Simulation summary

Calculations on the gas-phase ion-pair formation e⁻ + TiCp(OMe)2 → TiCp(OMe)⁺ + OCH3⁻ + e⁻ with PBE0-D3(BJ)//ωB97X-D3(BJ) (remark: not checked against measurements) yield a thermochemical threshold energy at 0 K of 8.80 eV.
Calculations on an Al atom (bonded to 2 C and Cl, and to O of the surface) of intact adsorbed AlMe2Cl on α-cristobalite SiO2(101) with 2.4 OSiMe3 and 2.4 OH per nm² (coverage 0.61 per nm²) with PBEsol ΔSCF on r2SCAN+rVV10 geometries (remark: its lab check passed, but had no case like this; one of several forms of this termination; its calibration, in a metal, may not carry over) yield a core-level Al 2p3/2 binding energy (from the vacuum level of the adsorbate-free surface, calibrated to one measured line) of 78.21 eV.